DFT results

zinc iron neptunium oxide Zn2FeNpO6 (P-1, no. 2); r2SCAN+U; electron effective mass m*: 4.00 m_0
ScTlGeI6 (P312, no. 149); r2SCAN+rVV10; electron effective mass m*: 4.90 m_0
potassium indium phosphide K3InP2 (Ibam, no. 72); r2SCAN+rVV10; electron effective mass m*: 0.21 m_0
Sb2(SO4)3 (antimony(III) sulfate) (R-3c, no. 167); DFT-r2SCAN; electron effective mass m*: 1.50 m_0
KNO (C2/m, no. 12); DFT-r2SCAN; electron effective mass m*: 3.20 m_0
C28H24N2O2S (C2, no. 5); r2SCAN+rVV10; electron effective mass m*: 3.60 m_0
SrTlSeBr (R3m, no. 160); r2SCAN+rVV10; electron effective mass m*: 0.43 m_0
YIn2GaS6 (C2/c); r2SCAN+rVV10; electron effective mass m*: 0.79 m_0
barium titanium iridium oxide Ba4Ti2IrO10 (Cmce, no. 64); DFT-r2SCAN; electron effective mass m*: 25.00 m_0
lead dysprosium silver chloride PbDyAgCl6 (P-31c, no. 163); r2SCAN+rVV10; electron effective mass m*: 0.96 m_0
YBi7Ti6O24 (P1); DFT-r2SCAN; electron effective mass m*: 1.30 m_0
PbCdNiF6 (P-31c); r2SCAN+U; electron effective mass m*: 0.67 m_0
sodium lanthanum aluminum sulfide NaLa2AlS5 (Cmc2_1, no. 36); DFT-r2SCAN; electron effective mass m*: 0.79 m_0
Cu2NiF8 (P21/c); r2SCAN+U; electron effective mass m*: 2.00 m_0
SnRb4GeSe6 (P1, no. 1); r2SCAN+rVV10; electron effective mass m*: 1.50 m_0
cobalt titanium vanadium oxide CoTiV4O12 (C2, no. 5); r2SCAN+U; electron effective mass m*: 3.40 m_0
barium calcium selenide BaCaSe2 (R-3m, no. 166); r2SCAN+rVV10; electron effective mass m*: 0.41 m_0
CrWO4 (Pc); r2SCAN+U; electron effective mass m*: 1.50 m_0
NaMn3(HPO4)2(PO4) (C2/c); r2SCAN+U; electron effective mass m*: 0.50 m_0
strontium iron rhodium oxide Sr3Fe2RhO9 (P-3m1, no. 164); r2SCAN+U; electron effective mass m*: 1.30 m_0
Rb2Gd2TeS3 (P3m1); r2SCAN+rVV10; electron effective mass m*: 0.71 m_0
thallium scandium tin sulfide Tl2Sc2SnS6 (C2/m, no. 12); r2SCAN+rVV10; electron effective mass m*: 0.64 m_0
silver niobium oxide Ag2Nb4O11 (Cc, no. 9); DFT-r2SCAN; electron effective mass m*: 1.90 m_0
rubidium nickel fluoride Rb3NiF7 (P4/mbm, no. 127); r2SCAN+U; electron effective mass m*: 33.00 m_0